Simulation summary

Within PBEsol, In₄P₃As (I2₁2₁2₁) is found to have a ΔHf of -0.2 eV per atom.
Within r2SCAN, the (101̄0) surface of Al₅Ni (P3̄m1) (4.9 Å film) is found to have a γ_surf of 1.1 J m⁻².
A neutral Fr vacancy in FrCu3S2 (P-3m1) (36-atom cell, from the pure elements) was studied in HSE06 (remark: doubtful: the run may have ended in a false, metastable or unconverged electronic or spin state), where its formation energy E_f equals 3.8 eV.
Ga₄Ru₄Ba₃ (I4̄3m) was studied in HSE06, where its computed gap between the highest occupied and lowest unoccupied levels equals 0.000 eV.
Within PBEsol, W substituting for Ti in TiMn3Ir2Al2 (P-4m2) (1 in 4) (remark: doubtful) is found to have a DOS near EF (about ±0.4 eV) of 0.525 states/eV per atom, a spin polarization P close to the Fermi level of 65.79 %, a total magnetic moment per cell of 6.177 Bohr magnetons and a maximum local spin moment of 2.677 Bohr magnetons.
Ir₈Mn (I4/mmm) was studied in PBEsol+DMFT, where its largest screened d-shell local moment in the paramagnetic phase equals 1.295 Bohr magnetons and its maximum instantaneous local moment of a d shell equals 2.456 Bohr magnetons.
The (101̄0) surface of PdLaMg (P6̄2m) (19.8 Å film) was studied in HSE06 (remark: doubtful: it includes the strain energy of another functional's geometry), where its γ_surf equals 1.0 J m⁻².
ZrSc₃ (C2/m) was studied in OFR2, where its DOS near EF (about ±0.4 eV) equals 1.579 states/eV per atom.
Within rev-vdW-DF2, As substituting for Te (site 1 of 2) in Hf4SnSe8Te2 (P3m1) (1 in 6) (remark: doubtful: it includes the strain energy of another functional's geometry) is found to have a substitutional energy of 1.0 eV.
Within HSE06, the (100) surface of Pt₂ScSi₂ (P4/nmm) (9.7 Å film) is found to have a computed Eg of 0.0 eV.
NiPtBi2 (P-3m1) was studied in PBEsol, where its Debye characteristic temperature from elastic data equals 202.6 K.
B₇N₄P₃ (Cm) was studied in HSE06+D3, where its lattice constant a equals 29.68 angstrom, its b-axis length equals 2.762 angstrom, its unit cell dimension c equals 4.124 angstrom, its ρ equals 2.207 g/cm^3, its ⟨dNN⟩ equals 1.543 angstrom and its β (conventional cell) equals 91.44 degrees.
Al₂InB (C2/m) was studied in HSE06, where its DOS near EF (about ±0.4 eV) equals 0.223 states/eV per atom.
Hf₂S₃Se (Pm) was studied in GW (G0W0@r2SCAN), where its computed direct gap Eg,dir equals 1.847 eV.
Within TM, tantalum incorporated on the yttrium sublattice in Al₄Pt₃IrY₂ (P4̄m2) (1 in 8) (remark: doubtful: it includes the strain energy of another functional's geometry) is found to have a substitutional energy of 3.2 eV.
Within PBEsol, the (110) surface of Co₃WTi₄ (P4/mmm) (10.7 Å film) is found to have a γ_surf of 2.3 J m⁻².